Computed values

1. Mn3Co4Pd in P-4m2: r2SCAN (remark: doubtful) total magnetic moment per atom 0.77 μB per atom
2. Th3P4-type La3Te4: optB88-vdW electronic density of states near the Fermi level (within about 0.4 eV) 0.878 states/eV per atom
3. RhCo3Ag3Cu in P-4m2, -0.75% equibiaxial strain in (110): PBEsol calculated bandgap 0.00 eV
4. Cr6NiPt in Pm-3: PET-OMat-S (machine-learned potential) K_0 200 GPa